MgVC2O6 in No. 148 by r²SCAN+U => mean Bader basin volume (Mg) 4.7 Å³, mean Bader basin volume (V) 10.2 Å³, mean Bader basin volume (C) 2.8 Å³, mean Bader basin volume (O) 12.5 Å³
C15H13ClN2O3 in No. 2 by r²SCAN+rVV10 => mean Bader basin volume (C) 9.7 Å³, mean Bader basin volume (H) 5.7 Å³, mean Bader basin volume (O) 15.9 Å³, mean Bader basin volume (N) 13.2 Å³, mean Bader basin volume (Cl) 28.6 Å³
Ca4Pt2AgAu in R-3m by r²SCAN => mean Bader basin volume (Ca) 13.3 Å³, mean Bader basin volume (Pt) 33.4 Å³, mean Bader basin volume (Ag) 27.4 Å³, mean Bader basin volume (Au) 30.7 Å³
ZnPd5As in No. 123 by r²SCAN => mean Bader basin volume (Pd) 16.4 Å³, mean Bader basin volume (Zn) 11.6 Å³, mean Bader basin volume (As) 14.0 Å³
calcium hexafluoroplatinate in No. 163 by r²SCAN => mean Bader basin volume (Ca) 12.1 Å³, mean Bader basin volume (Pt) 12.1 Å³, mean Bader basin volume (F) 15.2 Å³
SnInIBr4 in No. 12 by r²SCAN+rVV10 => mean Bader basin volume (In) 19.1 Å³, mean Bader basin volume (Sn) 25.9 Å³, mean Bader basin volume (I) 49.9 Å³, mean Bader basin volume (Br) 41.1 Å³
RhMgEu in No. 189 by r²SCAN => mean Bader basin volume (Eu) 20.5 Å³, mean Bader basin volume (Mg) 7.9 Å³, mean Bader basin volume (Rh) 36.7 Å³
SnTiHfC in No. 186 by r²SCAN => mean Bader basin volume (Hf) 13.6 Å³, mean Bader basin volume (Ti) 10.0 Å³, mean Bader basin volume (Sn) 26.8 Å³, mean Bader basin volume (C) 14.1 Å³
Pb2AgK3O6 in No. 12 by r²SCAN => mean Bader basin volume (K) 17.8 Å³, mean Bader basin volume (Ag) 18.8 Å³, mean Bader basin volume (Pb) 14.6 Å³, mean Bader basin volume (O) 14.3 Å³
thorium monoarsenide in No. 225 by r²SCAN+rVV10 => mean Bader basin volume (Th) 23.6 Å³, mean Bader basin volume (As) 30.1 Å³
Mn2Y2Ge2C in No. 12 by r²SCAN => mean Bader basin volume (Y) 15.2 Å³, mean Bader basin volume (Mn) 13.3 Å³, mean Bader basin volume (Ge) 24.1 Å³, mean Bader basin volume (C) 15.5 Å³
GaMo3S6 in Imm2 by r²SCAN => mean Bader basin volume (Ga) 12.6 Å³, mean Bader basin volume (Mo) 13.0 Å³, mean Bader basin volume (S) 21.5 Å³
GaPt3Na2 in No. 166 by r²SCAN => mean Bader basin volume (Na) 8.3 Å³, mean Bader basin volume (Pt) 24.4 Å³, mean Bader basin volume (Ga) 14.3 Å³
Sn2Au3Ti4 in No. 12 by r²SCAN => mean Bader basin volume (Ti) 11.9 Å³, mean Bader basin volume (Au) 23.4 Å³, mean Bader basin volume (Sn) 22.0 Å³
Cu2La2Ca in No. 127 by r²SCAN => mean Bader basin volume (Ca) 21.1 Å³, mean Bader basin volume (La) 28.6 Å³, mean Bader basin volume (Cu) 28.9 Å³
Nd2ScCrO6 in P21/c by r²SCAN+U => mean Bader basin volume (Nd) 16.0 Å³, mean Bader basin volume (Sc) 7.9 Å³, mean Bader basin volume (Cr) 7.5 Å³, mean Bader basin volume (O) 12.5 Å³
Y7Fe2Se2 in Imm2 by r²SCAN => mean Bader basin volume (Y) 20.5 Å³, mean Bader basin volume (Fe) 34.9 Å³, mean Bader basin volume (Se) 32.5 Å³
PZT 80/20 in No. 8 by r²SCAN => mean Bader basin volume (Pb) 21.4 Å³, mean Bader basin volume (Zr) 10.1 Å³, mean Bader basin volume (Ti) 7.3 Å³, mean Bader basin volume (O) 13.7 Å³
AuSbS3 in No. 14 by r²SCAN+rVV10 => mean Bader basin volume (Au) 19.5 Å³, mean Bader basin volume (Sb) 26.7 Å³, mean Bader basin volume (S) 26.7 Å³
CrMnAs in F-43m by r²SCAN => mean Bader basin volume (Cr) 13.3 Å³, mean Bader basin volume (Mn) 12.7 Å³, mean Bader basin volume (As) 23.3 Å³
BiTeO3F in No. 11 by r²SCAN => mean Bader basin volume (Bi) 19.1 Å³, mean Bader basin volume (Te) 24.1 Å³, mean Bader basin volume (O) 17.1 Å³, mean Bader basin volume (F) 17.2 Å³
h-FeLuO3 in No. 185 by r²SCAN+U => mean Bader basin volume (Lu) 11.4 Å³, mean Bader basin volume (Fe) 8.9 Å³, mean Bader basin volume (O) 13.3 Å³
Bi4GaBa4 in No. 137 by r²SCAN+rVV10 => mean Bader basin volume (Ba) 31.6 Å³, mean Bader basin volume (Ga) 20.2 Å³, mean Bader basin volume (Bi) 55.9 Å³
Nb3Ni2Si in Fd-3m by r²SCAN => mean Bader basin volume (Nb) 16.2 Å³, mean Bader basin volume (Ni) 12.7 Å³, mean Bader basin volume (Si) 13.0 Å³
Pd9TiHf2 in No. 123 by r²SCAN => mean Bader basin volume (Hf) 12.3 Å³, mean Bader basin volume (Ti) 9.8 Å³, mean Bader basin volume (Pd) 16.8 Å³
Rb5Te2Cl2 in Cmce by r²SCAN+rVV10 => mean Bader basin volume (Rb) 30.0 Å³, mean Bader basin volume (Te) 55.6 Å³, mean Bader basin volume (Cl) 42.4 Å³
Co6ZrHf5 in No. 71 by r²SCAN => mean Bader basin volume (Hf) 14.2 Å³, mean Bader basin volume (Zr) 14.0 Å³, mean Bader basin volume (Co) 17.9 Å³
SmNi9In2 in P4/mbm by r²SCAN => mean Bader basin volume (Sm) 17.1 Å³, mean Bader basin volume (Ni) 12.5 Å³, mean Bader basin volume (In) 16.2 Å³
Cr2Ni9As in P-1 by r²SCAN => mean Bader basin volume (Cr) 9.8 Å³, mean Bader basin volume (Ni) 11.0 Å³, mean Bader basin volume (As) 14.4 Å³
Zn2Pt3Rh3 in No. 47 by r²SCAN => mean Bader basin volume (Rh) 14.6 Å³, mean Bader basin volume (Pt) 16.7 Å³, mean Bader basin volume (Zn) 9.9 Å³
Sr8AsP3I4 in No. 166 by r²SCAN+rVV10 => mean Bader basin volume (Sr) 20.8 Å³, mean Bader basin volume (As) 45.8 Å³, mean Bader basin volume (P) 43.6 Å³, mean Bader basin volume (I) 52.0 Å³
InBaNaTe3 in No. 11 by r²SCAN+rVV10 => mean Bader basin volume (Na) 10.8 Å³, mean Bader basin volume (Ba) 29.7 Å³, mean Bader basin volume (In) 24.1 Å³, mean Bader basin volume (Te) 51.6 Å³